* Nb2V4Ge3C3 in C2/c, #15: DFT-r2SCAN average Bader charge of Nb 1.43 e, average Bader charge of V 1.26 e, average Bader charge of Ge -0.82 e, average Bader charge of C -1.82 e
* La2Rh3 in Fdd2, #43: DFT-r2SCAN average Bader charge of La 1.36 e, average Bader charge of Rh -0.91 e
* NiPd5Zn4 in P4/mmm, #123: DFT-r2SCAN average Bader charge of Ni 0.27 e, average Bader charge of Pd -0.43 e, average Bader charge of Zn 0.48 e
* CuC4N10H10Br2 in P-1, #2: r²SCAN+rVV10 average Bader charge of Cu 1.01 e, average Bader charge of C 0.93 e, average Bader charge of N -0.60 e, average Bader charge of H 0.24 e, average Bader charge of Br -0.58 e
* Li3PrP2 in P-3m1: DFT-r2SCAN average Bader charge of Li 0.86 e, average Bader charge of Pr 1.72 e, average Bader charge of P -2.15 e
* ZrAu in P4/mmm, #123: DFT-r2SCAN average Bader charge of Zr 1.44 e, average Bader charge of Au -1.44 e
* BaCaV2O7 in Pnma: DFT-r2SCAN average Bader charge of Ba 1.69 e, average Bader charge of Ca 1.64 e, average Bader charge of V 2.24 e, average Bader charge of O -1.12 e
* wurtzite CdO in P63mc: DFT-r2SCAN average Bader charge of Cd 1.21 e, average Bader charge of O -1.21 e